DFT results

formula	space group	functional	remark	formation energy [eV per atom]
CuK4P2S8	P-1, triclinic	DFT-LDA	doubtful: it includes the strain energy of another functional's geometry	-0.86
Sn2HgPb3S6	C2/m, monoclinic	DFT (PBEsol)	-	-0.44